{"compound": "SiC", "space_group": "P63mc", "system": "C vacancy at the C core of the basal 90° Shockley partial, 4H polytype, Burgers vector 1/3⟨1-100⟩, line along ⟨11-20⟩, glide plane (0001), core structure: glide set, with the single-period reconstruction, one defect per 12.3 Å of line", "method": "dielectric-dependent r²SCAN hybrid on r²SCAN geometries", "remark": "the same calculation in r2SCAN missed its lab check in Si; may include the metastable core's own relaxation", "defect–dislocation interaction energy at EF = Eg/2 above the VBM, attraction counted as positive, charge 0 at the core and +2 in bulk [eV]": 4.19}
{"compound": "Si", "space_group": "Fd-3m", "system": "interstitial N at the Frank partial of vacancy type, Burgers vector 1/3⟨111⟩, line along ⟨110⟩, fault plane (111), core structure: 5/7 ring, with every atom fourfold, one defect per 15.4 Å of line", "method": "r²SCAN", "remark": "this method missed its lab check", "Eb to the dislocation (q = 0, Eb > 0 attractive) [eV]": 2.48, "Eb to the dislocation (q = +1, Eb > 0 attractive) [eV]": 2.41, "Eb to the dislocation (q = -1, Eb > 0 attractive) [eV]": 2.50}